optB88-vdW//rev-vdW-DF2 predicts that the surface reaction NHNH_ads → NHN_ads + H_ads on single-crystal Ru(0001) (remark: the same calculation in rev-vdW-DF2 missed its lab check) has a reaction barrier measured from the adsorbed reactant of 1.08 eV and a transition-state level on the energy profile, with the gas-phase reactant as zero of -1.43 eV.